Simulation summary

r²SCAN run on BeGa2S4 (space group I-42m) finished: volume = 19 Å3/atom
r2SCAN+rVV10 run on K2HfBr6 (space group Fm-3m, cubic) finished: volume = 32 Å3/atom
r²SCAN run on LaRh5Si2 (space group I4/mmm, tetragonal) finished: volume = 15 Å3/atom
r2SCAN+rVV10 run on Ba2BiI (space group R-3m, rhombohedral) finished: volume = 46 Å3/atom
r2SCAN+rVV10 run on Ca2BiBr (space group R-3m, rhombohedral) finished: volume = 32 Å3/atom